First-principles data

With DD-RSH-CAM with spin-orbit coupling, we obtain for CsRbSe5 in P212121 a theoretical bandgap difference (lowest direct − fundamental, DD-RSH-CAM) of 0.01 eV.
Calculations on BaSrMn2O6 in P63/mmc with r2SCAN+U yield a theoretical lowest direct bandgap of 2.28 eV.